DFT results

Q: What does HSE06 hybrid DFT give for Hf₄SnC₂Se(112̄0) surface in P6̄m2, hexagonal (d_slab = 5.0 Å)?
A: The workfunction is 3.50 eV.